{"formula": "HfTiN2", "sg": "Pmmn, #59", "case": "pressurized to 1.5 GPa", "xc": "LDA", "DOS at E_F [states/eV per atom]": 0.297}
{"formula": "Sn2CGe", "sg": "R3m, #160", "xc": "LDA", "DOS at E_F [states/eV per atom]": 0.165, "average Fermi velocity [10⁵ m/s]": 6.384}
{"formula": "rock-salt scandium bismuthide", "sg": "Fm-3m, #225", "xc": "PBEsol", "DOS at E_F [states/eV per atom]": 0.190, "average Fermi velocity [10⁵ m/s]": 6.449}
{"formula": "Ta3NbC4", "sg": "Pm-3m, #221", "case": "(001) plane strained biaxially by +2.4%, remaining dimensions unchanged", "xc": "PBE+SOC", "DOS at E_F [states/eV per atom]": 0.366}